Simulation summary

orthorhombic ordered InP0.2As0.6Sb0.2 (space group Imm2), (1 0 0)-oriented surface, thickness t = 8.7 Å by HSEsol → calculated electronic band gap 1.21 eV